formula, system, functional, remark, result
gaseous TeMe(OtBu), name: (tert-butoxo)(methyl)tellurium, binary-encounter-Bethe (BEB) theory on G0W0 levels//ωB97X-D3(BJ), not checked against measurements, total electron ionization cross section at 50 eV 21.4 Å²; total electron ionization cross section at 70 eV 22.3 Å²; total electron ionization cross section at 100 eV 21.4 Å²; total electron ionization cross section at 200 eV 16.6 Å²; total electron ionization cross section at 500 eV 9.60 Å²; total electron ionization cross section at 1000 eV 5.78 Å²
gas-phase silylation Sc(Me-amd)Cp2 + SiH4 → Sc(SiH3)Cp2 + HMe-amd, "HMe-amd: N,N'-dimethylacetamidine, Me-amd: N,N'-dimethylacetamidinate", PW6B95-D3(BJ)//ωB97X-D3(BJ), not checked against measurements, molar reaction enthalpy Δ_rH at T = 298 K 176.0 kJ mol⁻¹
the reactant complex of the gas-phase protolysis Ir(Me-amd)(CO)2 + HCl → IrCl(CO)2 + HMe-amd, "singlet; HMe-amd: N,N'-dimethylacetamidine, Me-amd: N,N'-dimethylacetamidinate", ωB97X-D3(BJ), -, ΔS with respect to the free reactants at 298 K and 1 bar -138.9 J/(mol K); bond length d_Ir–H of the additional bond between the two reacting species 2.15 Å; MBO(Ir–H) for the additional bond between reactants 1 and 2 0.21; Hirshfeld group charge Q of the atoms originating from the first reactant 0.11 e
rutile SnO2, "N replacing O, spin magnetic moments of 1 and 2 μB in charge states +4 and +3, respectively, metastable in charge state +4", hybrid DFT (HSE06), "it has rearranged away from the named sites; the same atoms are lower as another defect; one charge is never the lowest (negative U); an unsure charge correction; one vibration describes it poorly; such barriers missed their lab check, and real ones can be far lower", "hole capture barrier E_b (classical, CCD, initial charge state q = +3) 0.59 eV"